At the mBJ level, tetragonal AlKO4Si in I-4, No. 82 (ε_biax = -1.5% in the (001) plane) shows a photon energy at which the absorption coefficient reaches 10 μm⁻¹ of 9.536 eV, a reflectivity at 589 nm of 2.958 %, an index of refraction n for 589 nm light of 1.415, a k at 589 nm of 0.000, an index of refraction n for 193 nm light of 1.490 and a k at 193 nm of 0.000. Experiment gives unstrained AlKO4Si (kaliophilite) a refractive index of 1.532 (at 589 nm). According to PET-OMat-S (machine-learned potential), tetragonal CuPt4Zn3 in I4/mmm, No. 139 (ε_biax = -1.5% in the (110) plane) has a strain energy Es of 5.414 meV atom⁻¹ and a ⟨σ∥⟩ (tension positive) of -4.064 GPa.